Task: estimate the LC-ωPBE-D3(BJ)/SMD//B3LYP-D4 result for the aqueous reaction H2O + Sc(OH)2(OScCl2(H2O))(H2O) → ScCl2(OH)(H2O) + Sc(OH)3(H2O) (undissociated molecules at 1 mol/L in pure water, no explicit solvent) (remark: checked against only a few measurements).
Answer: Gibbs energy of reaction at 25 °C 38.9 kJ/mol

Task: estimate the r²SCAN-D4/SMD//B3LYP-D4 result for the aqueous reaction S(O)2(OH)(OOH) + H14Si9 (SMILES [SiH2]1[SiH]2[SiH2][SiH]3[SiH2][SiH]1[SiH2][SiH]3[SiH2]2) → H2SO4 + H14OSi9 (SMILES O[Si]12[SiH2][SiH]3[SiH2][SiH]([SiH2][SiH]1[SiH2]3)[SiH2]2) (1 mol dm⁻³ in pure water, undissociated forms, no explicit solvent) (remark: checked against only a few measurements).
Answer: Gibbs energy of reaction at 25 °C -406.1 kJ/mol

Task: estimate the LC-ωPBE-D3(BJ)/SMD//B3LYP-D4 result for the conversion of CH₃C(O)OOH and Si(OH)(GeH₃)₂(SiH₃) to CH₃COOH and Si(OH)(GeH₃)(SiH₃)(OGeH₃) in an aqueous medium (1 mol dm⁻³ in pure water, undissociated forms, no explicit solvent) (remark: checked against only a few measurements).
Answer: Gibbs energy of reaction at 25 °C -442.5 kJ/mol

Task: estimate the ωB97M-V/C-PCM//B3LYP-D4 result for the conversion of H₂O and Ge(OH)₂(GeH₃)(OGeH₃) to GeH₃(OH) and Ge(OH)₃(GeH₃) in an aqueous medium (1 mol dm⁻³ in pure water, undissociated forms, no explicit solvent) (remark: checked against only a few measurements).
Answer: Gibbs energy of reaction at 25 °C -2.5 kJ/mol

Task: estimate the r²SCAN-D4/SMD//B3LYP-D4 result for the conversion of H₂O and HfF₃(NH₂) to NH₃ and HfF₃(OH) in an aqueous medium (1 mol dm⁻³ in pure water, undissociated forms, no explicit solvent) (remark: checked against only a few measurements).
Answer: Gibbs energy of reaction at 25 °C -73.9 kJ/mol

Task: estimate the ωB97M-V/C-PCM//B3LYP-D4 result for the transformation of SnF₃(OSi(OH)₃) into Si(OH)₄ and SnF₃(OH) by reaction with H₂O under aqueous conditions (1 mol dm⁻³ in pure water, undissociated forms, no explicit solvent) (remark: checked against only a few measurements).
Answer: Gibbs energy of reaction at 25 °C -7.7 kJ/mol

Task: estimate the DLPNO-CCSD(T)/CBS//B3LYP-D4 plus ωB97M-V/SMD solvation result for the conversion of H₂O₂ and AlCl₂(PH₂)(H₂O) to H₂O and AlCl₂(OPH₂)(H₂O) in an aqueous medium (1 mol dm⁻³ in pure water, undissociated forms, no explicit solvent) (remark: checked against only a few measurements).
Answer: Gibbs energy of reaction at 25 °C -414.7 kJ/mol

Task: estimate the ωB97M-V/C-PCM//B3LYP-D4 result for the reaction H₂O₂ + Al(OH)₂(NHAlCl₂(H₂O))(H₂O) → AlCl₂(OOH)(H₂O) + Al(OH)₂(NH₂)(H₂O) in water (1 mol dm⁻³ in pure water, undissociated forms, no explicit solvent) (remark: checked against only a few measurements).
Answer: Gibbs energy of reaction at 25 °C -0.7 kJ/mol

Q: What does ωB97M-V/C-PCM//B3LYP-D4 give for the aqueous reaction H2O2 + H16GeOSi9 (SMILES [OH][Ge]12[SiH2][SiH]3[SiH2][SiH]([SiH2][SiH]([SiH2]3)[SiH2]1)[SiH2]2) → H2O + H16GeO2Si9 (SMILES [OH][Ge]12[O][SiH2][SiH]3[SiH2][SiH]([SiH2][SiH]([SiH2]3)[SiH2]1)[SiH2]2) (undissociated molecules at 1 mol/L in pure water, no explicit solvent) (remark: checked against only a few measurements)?
A: The Gibbs energy of reaction at 25 °C is -421.9 kJ/mol.

Q: What does r²SCAN-D4/SMD//B3LYP-D4 give for the conversion of S(O)₂(OH)(OOH) and GeH(SiH₃)₃ to H₂SO₄ and GeH(SiH₃)₂(OSiH₃) in an aqueous medium (1 mol dm⁻³ in pure water, undissociated forms, no explicit solvent) (remark: checked against only a few measurements)?
A: The Gibbs energy of reaction at 25 °C is -414.9 kJ/mol.

Task: estimate the LC-ωPBE-D3(BJ)/SMD//B3LYP-D4 result for the aqueous reaction CH3C(O)OOH + Si(OH)3(Si(OH)3) → CH3COOH + Si(OH)3(OSi(OH)3) (1 mol dm⁻³ in pure water, undissociated forms, no explicit solvent) (remark: checked against only a few measurements).
Answer: Gibbs energy of reaction at 25 °C -581.8 kJ/mol

Task: estimate the PBE0-D3(BJ)/SMD//B3LYP-D4 result for the reaction HF + Sc(OH)₂(NHScF(OH)(H₂O))(H₂O) → Sc(OH)₂(NH₂)(H₂O) + ScF₂(OH)(H₂O) in water (1 mol dm⁻³ in pure water, undissociated forms, no explicit solvent) (remark: checked against only a few measurements; the continuum hydrates HF too weakly).
Answer: Gibbs energy of reaction at 25 °C -109.8 kJ/mol

Task: estimate the r²SCAN-D4/SMD//B3LYP-D4 result for the conversion of HCl and Ge(OH)(OGeH₃)₃ to GeH₃(OH) and GeCl(OH)(OGeH₃)₂ in an aqueous medium (1 mol dm⁻³ in pure water, undissociated forms, no explicit solvent) (remark: checked against only a few measurements).
Answer: Gibbs energy of reaction at 25 °C -33.9 kJ/mol

Q: What does ωB97M-V/SMD//B3LYP-D4 give for the conversion of CH₃C(O)OOH and SiH(CH₃)₃ to CH₃COOH and Si(OH)(CH₃)₃ in an aqueous medium (1 mol dm⁻³ in pure water, undissociated forms, no explicit solvent) (remark: checked against only a few measurements)?
A: The Gibbs energy of reaction at 25 °C is -439.3 kJ/mol and the electronic energy of reaction is -446.5 kJ/mol.

Q: What does ωB97M-V/C-PCM//B3LYP-D4 give for the aqueous reaction HOCl + H16Si10 (SMILES [SiH2]1[SiH]2[SiH2][SiH]3[SiH2][SiH]1[SiH2][SiH]([SiH2]2)[SiH2]3) → HCl + H16OSi10 (SMILES O1[SiH2][SiH]2[SiH2][SiH]3[SiH2][SiH]1[SiH2][SiH]([SiH2]2)[SiH2]3) (1 mol dm⁻³ in pure water, undissociated forms, no explicit solvent) (remark: checked against only a few measurements)?
A: The Gibbs energy of reaction at 25 °C is -383.5 kJ/mol.

Q: What does PBE0-D3(BJ)/SMD//B3LYP-D4 give for the conversion of Si(NH₂)(OSiH₃)₂(NHSiH₃) and H₂O₂ to SiH₃(NH₂) and Si(NH₂)(OOH)(OSiH₃)₂ in an aqueous medium (1 mol dm⁻³ in pure water, undissociated forms, no explicit solvent) (remark: checked against only a few measurements)?
A: The Gibbs energy of reaction at 25 °C is -8.9 kJ/mol.